HfCl4 adsorbed on bare CoSi2(111), ending in a Si-Co-Si trilayer, coverage 0.91 per nm², intact by r2SCAN+rVV10 (remark: at best metastable, as a reacted form is lower in r2SCAN+rVV10) -> d_min(Hf_ads-Si_surf) 3.00 Å, d_min(Hf_ads-Co_surf) 2.63 Å, d_min(Cl_ads-Si_surf) 2.33 Å, maximum change in Hf–Cl bond length upon adsorption 0.230 Å
Hf(cyclo[C(CH2)CHCHCHCH]) adsorbed on Si-terminated HfSi(210) (axes b < c < a) by rev-vdW-DF2 -> d_min(Hf–Si), adsorbate Hf to surface Si 2.57 Å, minimum Hf-Hf bond length between adsorbate and surface 3.11 Å, d_min(C–Hf), adsorbate C to surface Hf 2.56 Å, d_max(Hf-C) within the adsorbate 2.60 Å, longest C-C bond length in the adsorbate 1.47 Å